First-principles data

With RPBE on rescaled r2SCAN geometries, we obtain for the Cu-N pair (Cu on Al's site and interstitial N) in aluminum (Fm-3m, #225) (108-site supercell) (remark: not checked against measurements; may not be converged with the k-mesh) a binding energy (of the most stable configuration found, positive if they attract) of 0.006 eV. Calculations on single Ta adatom on a free-standing pristine 1T-SnS2 monolayer with RPBE on r2SCAN+rVV10 geometries (remark: the same calculation in r2SCAN+rVV10 missed its lab check; a lower state that displaces an atom of the sheet isn't counted) yield a binding energy (at its deepest site, against the free atom, positive if bound) of 6.58 eV. Calculations on single Rh adatom on a free-standing pristine 1T-PtSe2 monolayer with HSE06+rVV10 on r2SCAN+rVV10 geometries (remark: the same calculation in r2SCAN+rVV10 missed its lab check; may not be converged; at its deepest site the atom has taken the place of one Pt, which it pushed off) yield a binding energy (at its deepest site, against the free atom, positive if bound) of 2.44 eV. With RPBE on rescaled r2SCAN geometries, we obtain for the Ti-N pair (Ti on Al's site and interstitial N) in copper dialuminide (I4/mcm, #140) (θ phase structure, 96-site supercell, 3.99 Å apart, sharing no host neighbours, N beside 4 Al) (remark: not checked against measurements) a binding energy (positive if they attract) of -0.239 eV. With PBEsol on rescaled r2SCAN geometries, we obtain for the C-F pair (interstitial C and F off-centre on a vacant Ir site) in iridium (Fm-3m, #225) (108-site supercell, 4.77 Å apart, sharing no host neighbours, C beside 6 Ir, F beside 3 Ir) (remark: not checked against measurements; may include binding to the vacancy beside F; the interaction reaches far, so further shells and periodic images may matter) a binding energy (positive if they attract) of 0.118 eV. With PBEsol on rescaled r2SCAN geometries, we obtain for the Ge-O pair (Ge on Si's site and O off-centre on a vacant Ni site) in NiSi (Pnma) (MnP type structure, 96-site supercell, 2.95 Å apart, on lattice sites 2.26 Å apart, sharing no host neighbours, O beside 3 Si) (remark: not checked against measurements; may include binding to the vacancy beside O) a binding energy (positive if they attract) of 0.270 eV. With HSE06-D3(BJ) on r2SCAN+rVV10 geometries, we obtain for one Cl atom on free-standing single-layer 1H-WS2 with an opposite-face S divacancy of minimal separation (remark: barely checked against measurements) a binding energy (at its deepest site, against the free atom, positive if bound) of 3.59 eV, an energy relative to ½ Cl2 (at its deepest site) of -2.27 eV and an energy relative to an adatom on the pristine sheet (at its deepest site) of -2.82 eV. Calculations on one hafnium atom on an unsupported 1H-phase MoTe2 monolayer with one tellurium vacancy on the upper side with HSE06+rVV10 on r2SCAN+rVV10 geometries (remark: the same calculation in r2SCAN+rVV10 missed its lab check) yield a binding energy (at its deepest site, against the free atom, positive if bound) of 7.52 eV, an energy relative to the free atom (at the transition state for passing through) of -5.91 eV, an energy relative to an adatom on the pristine sheet (at its deepest site) of -5.30 eV and an energy relative to an adatom on the pristine sheet (at the transition state for passing through) of -3.70 eV. Calculations on the Mn-O pair (Mn on Cu's site and interstitial O) in copper (Fm-3m, #225) (108-site supercell, 1.85 Å apart, sharing 3 host neighbours, O beside 3 Cu) with DFT-r2SCAN (remark: not checked against measurements) yield a binding energy (positive if they attract) of 0.100 eV. Calculations on one Na atom on free-standing pristine graphene, at 2% biaxial tension with r2SCAN+rVV10 (remark: this method missed its lab check; may not be converged) yield a binding energy (at its deepest site, against the free atom, positive if bound) of 1.13 eV, an energy relative to the free atom (at the transition state for passing through) of 12.07 eV, an energy relative to bulk Na (at its deepest site) of 0.00 eV and an energy relative to bulk Na (at the transition state for passing through) of 13.20 eV. Calculations on Sr single atom + V_Se(top) + V_Se(bottom), nearest pair, in free-standing 1T-PtSe2 monolayer with HSE06+rVV10 on r2SCAN+rVV10 geometries (remark: the same calculation in r2SCAN+rVV10 missed its lab check) yield a binding energy (at its deepest site, against the free atom, positive if bound) of 4.92 eV, an energy relative to the free atom (at the transition state for passing through) of -3.39 eV, an energy relative to an adatom on the pristine sheet (at its deepest site) of -2.25 eV and an energy relative to an adatom on the pristine sheet (at the transition state for passing through) of -0.72 eV. Calculations on individual Sn atom on a free-standing 1H-MoSe2 monolayer in which O occupies one Se site of the upper Se plane with HSE06+rVV10 on r2SCAN+rVV10 geometries (remark: the same calculation in r2SCAN+rVV10 missed its lab check) yield a binding energy (at its deepest site, against the free atom, positive if bound) of 1.45 eV, an energy relative to the free atom (at the transition state for passing through) of 2.35 eV, an energy relative to an adatom on the pristine sheet (at its deepest site) of -0.34 eV and an energy relative to an adatom on the pristine sheet (at the transition state for passing through) of 3.46 eV.